Simulation summary

| compound | space group | theory | frequency of the lowest Γ-point optical mode (negative values denote imaginary frequencies) [cm-1] |
|---|---|---|---|
| Cd2Al3 | P-3m1 | HSE06 | 72.02 |